Simulation summary

Crystal, Symmetry, Theory, Maximum squared thickness-shear coupling factor [%], Thin-film piezo coefficient e31f (max.) [C/m²], "(e31,f²/ε)_max [GPa]"
Al₁₇O₂₁N₃, P1, r2SCAN, 0.3, 0.17, 0.34
NaSm₃GeS₇, P6₃, r2SCAN, 16.5, 1.33, 9.0
ordered CdSiAs₁.₅P₀.₅, C2, r2SCAN, 0.4, 0.17, 0.2
TeSe₂, C2, r2SCAN+rVV10 and r2SCAN, 38.5, 1.36, 9.4
Ba2SnSb2, Cmc21, r2SCAN+rVV10 and r2SCAN, 3.3, 0.40, 0.95
silver zinc gallium oxide (AgZn₂GaO₄), I4̄2m, r2SCAN, 11.5, 0.85, 8.1
gallium tungsten molybdenum oxide (GaWMoO₆), Pc, r2SCAN+U and HSE06, 0.4, 0.44, 0.75
CdGeAsP, Cc, r2SCAN, 0.2, 0.17, 0.2